DFT results

Compound; System; Method; Remark; Segregation energy from its most stable site in bulk Mo (negative if bound) [eV]
C solute in an interstitial site of the asymmetric Σ17 (61.9°) (1 -5 5)/(-7 -1 1) grain boundary of bcc Mo; MLFF-screened site, rank 1 out of 64 counting from the most stable, areal solute concentration 0.71 atoms/nm²; r²SCAN; not checked against measurements; -2.29